Computed values

HSE06 run on Ba3CaS4 in P4/mmm finished: elastic stiffness constant C33 = 100.8 GPa, elastic stiffness constant C44 = 21.35 GPa, Poisson's ratio (Hill) = 0.251, longitudinal sound velocity vl (polycrystalline) = 4.602 km s⁻¹, aggregate shear-wave velocity VS = 2.654 km s⁻¹, elastic-constant Debye temperature TD = 280.1 K
PBEsol run on HfRh4In2Si in P4/mmm finished: elastic stiffness constant C33 = 264.9 GPa, elastic stiffness constant C44 = 62.02 GPa, Poisson's ratio (Hill) = 0.371, longitudinal sound velocity vl (polycrystalline) = 4.901 km s⁻¹, aggregate shear-wave velocity VS = 2.221 km s⁻¹, elastic-constant Debye temperature TD = 299.5 K
r²SCAN run on V3MoC4 in I4/mmm finished: elastic stiffness constant C33 = 682.4 GPa, elastic stiffness constant C44 = 197.4 GPa, Poisson's ratio (Hill) = 0.225, longitudinal sound velocity vl (polycrystalline) = 9.709 km s⁻¹, aggregate shear-wave velocity VS = 5.781 km s⁻¹, elastic-constant Debye temperature TD = 906.0 K
HSE06 run on MoV2N in P4/nmm (remark: doubtful) finished: elastic stiffness constant C33 = 457.4 GPa
PBEsol run on TaRu4Al3 in P4/mmm finished: elastic stiffness constant C33 = 403.9 GPa, elastic stiffness constant C44 = 117.2 GPa, Poisson's ratio (Hill) = 0.281, longitudinal sound velocity vl (polycrystalline) = 6.318 km s⁻¹, aggregate shear-wave velocity VS = 3.486 km s⁻¹, elastic-constant Debye temperature TD = 482.6 K
PBEsol run on hexagonal close-packed Li finished: elastic stiffness constant C33 = 31.27 GPa, elastic stiffness constant C44 = 4.12 GPa, Poisson's ratio (Hill) = 0.315, longitudinal sound velocity vl (polycrystalline) = 6.109 km s⁻¹ [lab value: Li (bcc, Im-3m): Poisson's ratio = 0.36 (polycrystal, derived from measured elastic moduli); Li (phase not stated): longitudinal speed of sound = 6030 m/s, or 6.03 km/s (83 K)]
PBEsol run on RhCo2Pt2Al5 in P4/mmm finished: elastic stiffness constant C33 = 249.4 GPa, elastic stiffness constant C44 = 105.8 GPa, largest local magnetic moment (spin contribution) = 0.375 Bohr magnetons, Poisson's ratio (Hill) = 0.349, longitudinal sound velocity vl (polycrystalline) = 5.463 km s⁻¹, aggregate shear-wave velocity VS = 2.629 km s⁻¹
r²SCAN run on Mg2InSbO6 in R3 finished: elastic stiffness constant C33 = 272.7 GPa, elastic stiffness constant C44 = 87.55 GPa, Poisson's ratio (Hill) = 0.276, longitudinal sound velocity vl (polycrystalline) = 7.132 km s⁻¹, aggregate shear-wave velocity VS = 3.966 km s⁻¹, elastic-constant Debye temperature TD = 587.9 K